First-principles data

compound; space group; case; functional; remark; energy above its best site at the step [eV]
ruthenium; P63/mmc, #194; P adatom on the (0001) surface, P coordinated to 1 edge Ru and 2 terrace Ru in an fcc site at the A step (close-packed, square microfacet) of the unreconstructed stepped (01-19) surface, 10.5 Å mean terrace width, A/B steps alternating, 1 P every 8.1 Å along the step; PBEsol; "not checked against measurements; on a coarse k-mesh; may be a saddle"; 1.25
tungsten; Im-3m, #229; N adatom on the (110) surface, (5 4 -1) vicinal slab, no reconstruction, steps ∥ [1-11], terraces 11.6 Å across, 1 N/8.2 Å of step, step adsorption with W coordination of 2 (terrace) and 1 (step foot); PBEsol; "not checked against measurements; on a coarse k-mesh; may be a saddle"; 0.35